First-principles data

PBEsol with a finer k-mesh on r2SCAN+rVV10 geometries gives a wurtzite Al₀.₆₇Sc₀.₃₃N(0001) film sandwiched between two Cu(111) electrodes under short-circuit boundary conditions (MFM stack with abrupt interfaces, single-domain FE of 8 cation layers, lower-fraction cation in ordered zigzag chains, FCC copper strained to the FE lattice) (remark: the same calculation in r2SCAN+rVV10 missed its lab check; includes any change in the interface's bonding) a change in the electron barrier on polarization switching (pointing away from the electrode minus toward it) of 0.24 eV.
PBEsol on r2SCAN+rVV10 geometries gives a shorted capacitor of polar (Pca21) Hf0.5Zr0.5O2 (111) between Al(111) electrodes (6 cation planes thick, ordered alloy, fcc Al strained to fit the film, abrupt single-domain model, polarization counted from cubic fluorite) (remark: the same calculation in r2SCAN+rVV10 missed its lab check; includes any change in the interface's bonding) a change in the electron barrier on polarization switching (pointing away from the electrode minus toward it) of -0.08 eV.
PBEsol on r2SCAN+rVV10 geometries gives a short-circuited Mo(110)/Hf₀.₅Zr₀.₅O₂(001)/Mo(110) capacitor with a polar Pca2_1 film (8 cation planes thick, ordered alloy, bcc Mo strained to fit the film, abrupt single-domain model, polarization counted from cubic fluorite, with 1/2 O removed for each outermost cation at its top interface, at the top electrode) (remark: the same calculation in r2SCAN+rVV10 missed its lab check; includes any change in the interface's bonding) a change in the electron barrier on polarization switching (pointing away from the electrode minus toward it) of 0.46 eV.
RPBE on r2SCAN+rVV10 geometries predicts that a short-circuited Pd(111)/Hf₀.₅Zr₀.₅O₂(001)/Pd(111) capacitor with a polar Pca2_1 film (film thickness 8 cation planes, chemically ordered alloy, face-centered cubic palladium strained in-plane to match the film, atomically sharp interfaces, single-domain state, P measured from cubic fluorite) (remark: the same calculation in r2SCAN+rVV10 missed its lab check; the electrode is strained by up to 5.4%; includes any change in the interface's bonding) has a change in the electron barrier on polarization switching (pointing away from the electrode minus toward it) of -0.30 eV.